{"formula": "NiN4H6O4", "sg": "C2/m, no. 12", "case": "pressurized to 2 GPa", "xc": "r2SCAN+rVV10", "median energy of optical excitations [eV]": 6.048}
{"formula": "Li2CuSbS4", "sg": "Pc, no. 7", "case": "biaxial ε∥ = +2%, (001) plane", "xc": "Hartree-Fock", "median energy of optical excitations [eV]": 14.14}
{"formula": "KCO2H", "sg": "Cmcm, no. 63", "case": "biaxial ε∥ = -1%, (100) plane", "xc": "DFT (r2SCAN)", "median energy of optical excitations [eV]": 13.11, "energy relative to the unstrained structure [meV/atom]": 0.490, "mean biaxial stress (tension positive) [GPa]": -0.332}
{"formula": "Tl3SeO3F3", "sg": "R3, no. 146", "case": "at the lattice parameters of Tl3TeO3F3", "xc": "DFT-PBEsol", "median energy of optical excitations [eV]": 6.268}
{"formula": "Ruddlesden-Popper Ba2ZrO4", "sg": "I4/mmm, no. 139", "case": "under uniaxial strain of +3% in the [001] direction, other dimensions fixed", "xc": "WC", "median energy of optical excitations [eV]": 7.766}
{"formula": "sulfur trioxide", "sg": "P2_1/c, no. 14", "case": "biaxial ε∥ = +1%, (001) plane", "xc": "rev-vdW-DF2", "median energy of optical excitations [eV]": 10.10, "energy relative to the unstrained structure [meV/atom]": 0.044, "mean biaxial stress (tension positive) [GPa]": 0.464}
{"formula": "Sc2VAsO8", "sg": "Amm2, no. 38", "case": "biaxial ε∥ = +1.5%, (001) plane", "xc": "DFT-PBEsol", "median energy of optical excitations [eV]": 6.902, "energy relative to the unstrained structure [meV/atom]": 2.984, "mean biaxial stress (tension positive) [GPa]": 2.638}
{"formula": "CsICl6", "sg": "R-3, no. 148", "xc": "DFT (r2SCAN)", "median energy of optical excitations [eV]": 4.885}